DFT results

SevenNet-0 (machine-learned potential) gives Zr2Mg3 (R-3m) an elastic modulus C44 of 12.79 GPa and a ν_H of 0.377.
PET-OMat-S (machine-learned potential) predicts that MoTi3C3N (R3m) has an elastic modulus C44 of 187.4 GPa, a ν_H of 0.232, a polycrystalline longitudinal elastic wave velocity v_l of 9.194 km s⁻¹, a speed of sound (shear waves, polycrystal) of 5.428 km s⁻¹ and a Θ_D (elastic) of 828.6 K.
PET-MAD-S 1.6 (machine-learned potential) gives NbRh2Zn (I4/mmm) (remark: doubtful: it relaxed to a cell whose proportions differ from the given one's by over 8%) an elastic modulus C44 of 124.5 GPa, a ν_H of 0.300, a polycrystalline longitudinal elastic wave velocity v_l of 5.841 km s⁻¹, a speed of sound (shear waves, polycrystal) of 3.124 km s⁻¹ and a Θ_D (elastic) of 424.1 K.
GFN1-xTB (tight binding) gives 3R-WS2 (R3m) (remark: doubtful: it relaxed to a cell whose proportions differ from the given one's by over 8%) an elastic modulus C44 of 14.48 GPa and a ν_H of 0.243.
PET-OMAD-S (machine-learned potential) predicts that GaIrZr4 (I422) has an elastic modulus C44 of 37.68 GPa, a ν_H of 0.408, a polycrystalline longitudinal elastic wave velocity v_l of 4.071 km s⁻¹, a speed of sound (shear waves, polycrystal) of 1.607 km s⁻¹ and a Θ_D (elastic) of 201.8 K.
SevenNet-l3i5 (machine-learned potential) predicts that InSc2Si2 (P4/mbm) has an elastic modulus C44 of 42.72 GPa, a max. Γ phonon freq. (computed cell) of 407.1 1/cm, a ν_H of 0.330, a polycrystalline longitudinal elastic wave velocity v_l of 5.439 km s⁻¹, a speed of sound (shear waves, polycrystal) of 2.739 km s⁻¹ and a Θ_D (elastic) of 342.2 K.
SevenNet-l3i5 (machine-learned potential) gives Pt2CoZr (I4/mmm) an elastic modulus C44 of 85.90 GPa, a ν_H of 0.356, a polycrystalline longitudinal elastic wave velocity v_l of 4.478 km s⁻¹, a speed of sound (shear waves, polycrystal) of 2.118 km s⁻¹ and a Θ_D (elastic) of 282.6 K.
MACE-MPA-0 (machine-learned potential) gives CaIrSn (P4/nmm) an elastic modulus C44 of 19.27 GPa, a ν_H of 0.284, a polycrystalline longitudinal elastic wave velocity v_l of 3.176 km s⁻¹, a speed of sound (shear waves, polycrystal) of 1.746 km s⁻¹ and a Θ_D (elastic) of 201.8 K.